DFT results

LiLaIn<sub>2</sub>Cl<sub>6</sub> (C2/m) was studied in r²SCAN+rVV10 shifted to the HSE06 gap, where its refractive index at 589 nm (along b) equals 2.02, its refractive index at 589 nm (at 11° from a) equals 2.02 and its refractive index at 589 nm (at 46° from c) equals 2.05.

Within r²SCAN+U, Cs<sub>4</sub>Pb<sub>3</sub>PuBr<sub>12</sub> (C2/m) is found to have a net moment of 0.30 μB/atom.

Within r2SCAN, PdPaS<sub>3</sub> (P2<sub>1</sub>/c) is found to have an energy above hull of 67 meV/atom, a cohesive energy of 5.15 eV/atom, a density of 6.45 g/cm³ and a formation energy with spin-orbit coupling of -1.285 eV/atom.

Within HSE06, Ba2Ni(OH)6 (P21/c) is found to have a calculated least direct gap of 5.25 eV.

Within r2SCAN, Ag7In4Ga (C2/m) is found to have a calculated band gap of 0.00 eV.

Within HSE06, Ca2TaVO6 (P-1) is found to have a calculated least direct gap of 2.88 eV and a calculated band gap with spin-orbit coupling of 2.72 eV.

Within r2SCAN, Y<sub>2</sub>CuSi<sub>3</sub> (Imm2) is found to have a states at the Fermi level per eV per atom of its element (Y 4d) of 0.56, a states at the Fermi level per eV per atom of its element (Cu 3d) of 0.068 and a states at the Fermi level per eV per atom of its element (Si 3p) of 0.15.

Sr<sub>8</sub>Ni<sub>3</sub>N<sub>8</sub> (C2/m) was studied in r2SCAN, where its mean electron mass equals 5.90 m_e.